First-principles data

AM05 run on Fe₃Co₄Sn [P4/mmm] finished: net moment = 1.75 μB per atom
SCAN run on FeCo₃N [Pm-3m], uniaxial [110] strain of +1.2% finished: net moment = 1.59 μB per atom
HSE06 run on Mn₇NiN₂ [P4/mmm], constrained to the Mn₇PdN₂ lattice (remark: doubtful) finished: net moment = 1.28 μB per atom
PBEsol run on WNi₇ [Fm-3m] finished: net moment = 0.14 μB per atom
HSE06 run on UCoSn₅ [P4/mmm] finished: net moment = 0.51 μB per atom
BLYP+U run on AmCl₂ [P2₁/c] finished: net moment = 2.33 μB per atom
r2SCAN run on K₂SrMnV₂O₈ [P-3m1] finished: net moment = 0.36 μB per atom
r2SCAN run on Na3NpO4 [Fmmm] finished: net moment = 0.25 μB per atom
PBEsol run on NiVO₄ [P2/c], at p = 4.5 GPa finished: net moment = 0.15 μB per atom
HSE06 run on K₃NiO₂ [P4₂/mnm], -3% equibiaxial strain in (110), other strain components zero finished: net moment = 0.17 μB per atom
PBEsol run on CrCoGe [P6₃/mmc] finished: net moment = 0.73 μB per atom
PBEsol run on Fe₅GaGe₂ [I4/mmm] finished: net moment = 0.38 μB per atom
HISS run on Fe₁₀CoPt [P-1] finished: net moment = 2.61 μB per atom
r2SCAN run on Ag₇Ni₃ [C2/m] finished: net moment = 0.18 μB per atom
WC run on FeCu3C6N6 [P-31m], on the lattice of FeAg3C6N6 finished: net moment = 0.06 μB per atom
HSE06 run on Mn₃Fe₃Pt₂Ni₂ [P4mm], at p = 6 GPa finished: net moment = 2.27 μB per atom
mBEEF run on Sc₅Co₄Sb [P4/mmm] finished: net moment = 0.14 μB per atom
PBEsol run on Ni₂RuTaO₆ [R3] finished: net moment = 0.10 μB per atom
PBEsol run on Mn₃GaVSe₈ [R3m], biaxially strained by -1% in the (0001) plane (remark: doubtful) finished: net moment = 0.41 μB per atom
HSE06 run on ZrCrSb [Pnma] finished: net moment = 0.00 μB per atom
PBEsol run on CuFeBr₂I₂ [P1], biaxially strained by +2% in the (001) plane finished: net moment = 0.00 μB per atom
PBEsol+SOC run on SmIrAl₆ [P4/mmm] (remark: not the ground state) finished: net moment = 0.71 μB per atom
BEEF-vdW run on Fe5Zn4Si [P4/mmm] finished: net moment = 0.89 μB per atom
HSE06 run on K₂NiPbO₄ [P2/m], ferromagnetic (001) planes stacked antiferromagnetically finished: net moment = 0.00 μB per atom
HSE06 run on Mn₂Ag₅Ga [P2/m] finished: net moment = 0.00 μB per atom
r2SCAN run on LaCoSn [P4/nmm] finished: net moment = 0.58 μB per atom
TASK run on V₄ZrS₁₀ [P-3m1], biaxially strained by -3% in the (0001) plane finished: net moment = 0.27 μB per atom
PBEsol run on Mn₄CoPtNi₄ [P4/m] (remark: not the ground state) finished: net moment = 1.56 μB per atom
vdW-DF-cx run on MnCo₃Pt₂Ni₂ [P-4m2] finished: net moment = 1.27 μB per atom
HSE06 run on Mn4FeRu3Ni4Ga4 [P-43m], +1.5% uniaxial strain along [111], other dimensions held finished: net moment = 1.23 μB per atom
MS1 run on MnAl₂Ge [Cmcm], ferromagnetic (100) planes stacked antiferromagnetically finished: net moment = 0.00 μB per atom
r2SCAN run on CeZnPb [P6₃/mmc] finished: net moment = 0.37 μB per atom